DFT results

4H-SiC, Mg incorporated on the Si sublattice adjacent to Mg incorporated on the Si sublattice, on the quasi-cubic site of Si and the quasi-cubic site of Si, net spin 2 μB at charge -2 and 1 μB at charge -3 by r2SCAN + one-dimensional multiphonon theory with HSE06 coupling (remark: the spin is unsure; the pair isn't bound at some charges; from an extrapolated curve; other routes probably dominate; such values missed their lab check badly, and real capture can be far faster) → direct multiphonon hole capture cross-section at 300 K, charge state -3 2.4e-19 cm²
wurtzite GaN [P63mc], Fe on Ga's site next to a vacancy of N, net spin 5 μB at charge +3 and 4 μB at charge +2, in a metastable form at charge +3 by DD-r2SCAN + one-dimensional multiphonon theory with HSE06 coupling (remark: the repulsion is overstated; depends on where the coupling is taken; such values missed their lab check badly, and real capture can be far faster) → direct multiphonon hole capture cross-section at 300 K, charge state +2 3.1e-20 cm²
β-Si$_3$N$_4$, N vacancy adjacent to C incorporated on the N sublattice, on the N site with 3 Si neighbours at a mean 1.73 Å and the N site with 3 Si neighbours at a mean 1.74 Å, net spin 1 μB at charge +1 and 0 μB at charge 0, in a metastable form at charge +1 by HSE06 + one-dimensional multiphonon theory (remark: one charge is never the lowest (negative U); one vibration describes it poorly; from an extrapolated curve; such values missed their lab check badly, and real capture can be far faster) → direct multiphonon hole capture cross-section at 300 K, charge state 0 9.7e-15 cm², direct multiphonon hole capture cross-section at 150 K, charge state 0 1.4e-14 cm², direct multiphonon hole capture cross-section at 450 K, charge state 0 7.5e-15 cm², hole trapping coefficient at 300 K via direct multiphonon emission, trap charge state 0 prior to capture 1.1e-07 cm³/s, thermal activation energy of σ$_p$ near 300 K, hole capture by the defect in charge state 0 -0.02 eV
m-HfO$_2$, interstitial H atom adjacent to Ti incorporated on the Hf sublattice, net spin 1 μB at charge -2 and 2 μB at charge -3 by r2SCAN + one-dimensional multiphonon theory with HSE06 coupling (remark: the pair isn't bound at some charges; one charge would lose its carrier to a band; such values missed their lab check badly, and real capture can be far faster) → electron capture cross-section σ$_n$ at 300 K via direct multiphonon emission, defect charge q = -2 before capture 3.7e-22 cm²
2H-AlN, interstitial H atom adjacent to Sc incorporated on the Al sublattice, net spin 1 μB at charge 0 and 0 μB at charge -1 by r2SCAN + one-dimensional multiphonon theory with HSE06 coupling (remark: one charge is never the lowest (negative U); other routes probably dominate; such values missed their lab check badly, and real capture can be far faster) → direct multiphonon hole capture cross-section at 300 K, charge state -1 2.2e-16 cm²
alpha-Al2O3 [R-3c], F on O's site next to interstitial H, net spin 0 μB at charge +2 and 1 μB at charge +1, in a metastable form at charge +2 by r2SCAN + one-dimensional multiphonon theory with HSE06 coupling (remark: one charge is never the lowest (negative U); the pair isn't bound at some charges; one vibration describes it poorly; such values missed their lab check badly, and real capture can be far faster) → direct multiphonon hole capture cross-section at 300 K, charge state +1 1.1e-20 cm²
beta-Ga$_2$O$_3$, vanadium incorporated on the Ga sublattice, on the Ga site with 4 O neighbours at a mean 1.84 Å, net spin 0 μB at charge +2 and 1 μB at charge +1, in a metastable form at charge +1 by DD-r2SCAN + one-dimensional multiphonon theory with HSE06 coupling (remark: other routes probably dominate; such values missed their lab check badly, and real capture can be far faster) → electron capture cross-section σ$_n$ at 300 K via direct multiphonon emission, defect charge q = +2 before capture 7.9e-20 cm²
ordered Hf$_{0.5}$Zr$_{0.5}$O$_2$ [No. 7], interstitial H atom adjacent to C incorporated on the O sublattice, on the O site with 1 Hf + 2 Zr neighbours at a mean 2.11 Å, net spin 0 μB at charge +3 and 1 μB at charge +2, in a metastable form at charge +2 by HSE06 + one-dimensional multiphonon theory (remark: it has rearranged away from the named sites; one charge is never the lowest (negative U); the carrier changes its orbital on the way; from an extrapolated curve; near or past the s-wave limit, so it only shows fast capture; such values missed their lab check badly, and real capture can be far faster) → electron capture cross-section σ$_n$ at 300 K via direct multiphonon emission, defect charge q = +3 before capture 9.2e-13 cm², electron capture cross-section σ$_n$ at 150 K via direct multiphonon emission, defect charge q = +3 before capture 1.9e-12 cm², electron capture cross-section σ$_n$ at 450 K via direct multiphonon emission, defect charge q = +3 before capture 5.7e-13 cm², electron capture coefficient C$_n$ at 300 K by direct multiphonon capture, initial charge state +3 8e-06 cm³/s, local Arrhenius activation energy of the electron-capture cross-section σ$_n$ at about 300 K, trap charge +3 before capture -0.03 eV